Calculations on MgZn4Te5 (space group P3m1) with r²SCAN+rVV10 yield a first moment of the normalized magnesium partial phonon density of states of 247 cm-1, a first moment of the normalized zinc partial phonon density of states of 138 cm-1 and a first moment of the normalized tellurium partial phonon density of states of 110 cm-1.
With r2SCAN meta-GGA, we obtain for Nd2As4O9 (space group P-1) a first moment of the normalized neodymium partial phonon density of states of 137 cm-1, a first moment of the normalized arsenic partial phonon density of states of 234 cm-1 and a first moment of the normalized oxygen partial phonon density of states of 420 cm-1.
With r2SCAN meta-GGA, we obtain for UTiNb2O10 (space group Fddd) a first moment of the normalized uranium partial phonon density of states of 128 cm-1, a first moment of the normalized titanium partial phonon density of states of 295 cm-1, a first moment of the normalized niobium partial phonon density of states of 268 cm-1 and a first moment of the normalized oxygen partial phonon density of states of 417 cm-1.
With r2SCAN meta-GGA, we obtain for La2RhIn8 (space group P4/mmm) a first moment of the normalized lanthanum partial phonon density of states of 117 cm-1, a first moment of the normalized rhodium partial phonon density of states of 133 cm-1 and a first moment of the normalized indium partial phonon density of states of 95 cm-1.
Calculations on Co3B7O13I (space group R3c) with r²SCAN+U yield a first moment of the normalized cobalt partial phonon density of states of 182 cm-1, a first moment of the normalized boron partial phonon density of states of 860 cm-1, a first moment of the normalized oxygen partial phonon density of states of 607 cm-1 and a first moment of the normalized iodine partial phonon density of states of 94 cm-1.
Calculations on Co3TeO8 (space group P6_3mc) with r²SCAN+U yield a first moment of the normalized cobalt partial phonon density of states of 345 cm-1, a first moment of the normalized tellurium partial phonon density of states of 246 cm-1 and a first moment of the normalized oxygen partial phonon density of states of 512 cm-1.
With r2SCAN meta-GGA, we obtain for ScPt2Si (space group Cmcm) a first moment of the normalized scandium partial phonon density of states of 204 cm-1, a first moment of the normalized platinum partial phonon density of states of 107 cm-1 and a first moment of the normalized silicon partial phonon density of states of 331 cm-1.
With r2SCAN meta-GGA, we obtain for SrPd (space group Cmcm) a ⟨ωph⟩ of 95 cm-1, a Debye temperature from the mean phonon frequency of 181 K, a max. phononic bandgap width of 0 cm-1, a phonon zero-point energy EZP of 17.6 meV per atom and a cv at 298 K of 0.252 kJ/(kg K).
Calculations on ZnCr5Se8 (space group F-43m) with r2SCAN meta-GGA yield a first moment of the normalized zinc partial phonon density of states of 139 cm-1, a first moment of the normalized chromium partial phonon density of states of 208 cm-1 and a first moment of the normalized selenium partial phonon density of states of 152 cm-1.
Calculations on Cu7Al (space group Fm-3m) with r2SCAN meta-GGA yield a first moment of the normalized copper partial phonon density of states of 164 cm-1 and a first moment of the normalized aluminum partial phonon density of states of 281 cm-1.
With r2SCAN meta-GGA, we obtain for NiGaCr4Se8 (space group F-43m) a first moment of the normalized nickel partial phonon density of states of 161 cm-1, a first moment of the normalized gallium partial phonon density of states of 169 cm-1, a first moment of the normalized chromium partial phonon density of states of 220 cm-1 and a first moment of the normalized selenium partial phonon density of states of 163 cm-1.
Calculations on Co(BF4)F (space group C2/c) with r²SCAN+U yield a first moment of the normalized cobalt partial phonon density of states of 207 cm-1, a first moment of the normalized boron partial phonon density of states of 902 cm-1 and a first moment of the normalized fluorine partial phonon density of states of 347 cm-1.
Calculations on Mg8Rh4B (space group Fd-3m) with r2SCAN meta-GGA yield a first moment of the normalized magnesium partial phonon density of states of 219 cm-1, a first moment of the normalized rhodium partial phonon density of states of 123 cm-1 and a first moment of the normalized boron partial phonon density of states of 514 cm-1.
Calculations on Sm2US5 (space group Pnma) with r2SCAN meta-GGA yield a first moment of the normalized samarium partial phonon density of states of 102 cm-1, a first moment of the normalized uranium partial phonon density of states of 99 cm-1 and a first moment of the normalized sulfur partial phonon density of states of 229 cm-1.
Calculations on orthorhombic OsF6 with r²SCAN+rVV10 yield a first moment of the normalized osmium partial phonon density of states of 196 cm-1 and a first moment of the normalized fluorine partial phonon density of states of 324 cm-1.
With r²SCAN+rVV10, we obtain for Nb2PtSe2S4 (space group C2/m) a first moment of the normalized platinum partial phonon density of states of 112 cm-1, a first moment of the normalized niobium partial phonon density of states of 205 cm-1, a first moment of the normalized selenium partial phonon density of states of 162 cm-1 and a first moment of the normalized sulfur partial phonon density of states of 288 cm-1.